Hf₂ScY₂Ge₄ (space group No. 14) by r²SCAN → theoretical band gap 0.00 eV
copper aluminate spinel by r²SCAN → net magnetic moment 0.00 μB/atom
Y2Mo3O12 (space group R-3c) by r²SCAN → bulk modulus 46 GPa
LaPtGa (space group Pnma) by r2SCAN+rVV10 → formation energy -1.11 eV/atom
HgIn4As4Se (space group R3m), (11-26) surface by r2SCAN+rVV10 (remark: perhaps lowered by a distortion) → surface energy 0.76 J/m2
NiLa₂BaS₂(123̄2) surface (space group No. 164), spin polarization neglected by r²SCAN → surface energy 0.69 J/m2
Ga₃Te₂S (space group No. 8) by optB86b-vdW → volume 27.7 Å³/atom
α-lead(II) oxide by vdW-DF-cx → density 9.34 g/cm³, energy above competing phases -188 meV/atom; vs measured: density = 9.14 g/cm³ (litharge)
Ni8Ge8Te7SeO48 (space group P312) by r2SCAN+U → shear modulus 83 GPa, Young's modulus 212 GPa
In₁₃Zn₂Ag₃Ni₆(0001) surface (space group No. 156), slab: large by the study of adsorption in BEEF-vdW (on RPBE's structures) → spread of the adsorption energy of C over BEEF-vdW's ensemble 0.32 eV, spread of the adsorption energy of CH3 over BEEF-vdW's ensemble 0.15 eV, spread of the adsorption energy of C less that of CH3 over BEEF-vdW's ensemble 0.28 eV
NbNaO₂ (space group No. 166) by GGA-PBEsol → net magnetic moment 0.00 μB/atom
Pa₃LiO₈ (space group No. 139) by r²SCAN → density 9.12 g/cm³, energy above competing phases -32 meV/atom, cohesive energy 7.32 eV/atom